HSE06 (relaxed in HSE06) predicts that interstitial fluorine in amorphous indium gallium zinc oxide (In:Ga:Zn = 4:2:3) (fluoride site at q = -1, bond lengths F–Zn 2.01 and 2.46 Å, F–In 2.35 Å, EF at the CBM, referenced to ½F2) (remark: a learned potential made the glass; not checked against measurements; one site in one model) has a ΔEf (charge -1) of -2.54 eV.
r²SCAN ΔSCF predicts that the C-N pair (CAl–NO) in alpha-Al2O3 in #167 (charge -2, atom: N with 1 C at 1.22 Å and 3 Al at 1.91 to 2.10 Å, part of the defect) (remark: such values missed their lab check) has a N 1s binding energy minus that of nitrogen substituting for oxygen in charge state -1 of 2.85 eV, an initial-state contribution to the N 1s core-level shift relative to substitutional N on the O site in charge state -1 of 2.71 eV and a final-state contribution to the N 1s core-level shift relative to N on the O site in charge state -1 of 0.14 eV.
ωB97M-V/SMD//B3LYP-D4 gives the fourth transition state in the aqueous cleavage of the Si-N bond of SiF2-NH in the ring SiF2NH(SiH2NH)2 (a cluster model of silicon nitride) by HF (3 further explicit waters, etchant at 1 mol/L, associative path; at this point: Si-N breaks) a Si–N(leaving group) Wiberg bond index of 0.10, an intrinsic atomic orbital partial charge on the central silicon atom of 1.95 e and a partial charge on the leaving nitrogen from intrinsic atomic orbital analysis of -1.01 e.
transition-state theory on ωB97M(2)//PBE0-D3(BJ) gives the gas-phase reaction Co(MeCp)(chd) + H2 → CoH(chd) + MeCpH (chd: 1,3-cyclohexadiene) (remark: not checked against measurements; the saddle lies below the separated products; far from the other functionals; the products need a change of spin; oxidative addition wasn't searched) a log10 k_eff (s⁻¹) per molecule at 100 Pa co-reactant pressure and 200 °C of -32.5, a log10 k_eff (s⁻¹) per molecule at 100 Pa co-reactant pressure and 300 °C of -24.8 and a log10 k_eff (s⁻¹) per molecule at 100 Pa co-reactant pressure and 400 °C of -19.5.